Calculated properties

## C2H6 adsorbate on an unpassivated Si0.5Ge0.5(100) substrate, p(2×2) buckled-dimer reconstruction, adsorbed as the whole molecule, 0.82 per square nanometre
r2SCAN+rVV10 results
remark: one random arrangement of the alloy
distortion energy of the surface on adsorption: 0.00 eV
distortion energy of the adsorbate, E_dist,ads: 0.00 eV
interaction energy (E_int) of the distorted fragments, adsorbate and surface: -0.28 eV
non-local dispersion part of the adsorption energy: -0.18 eV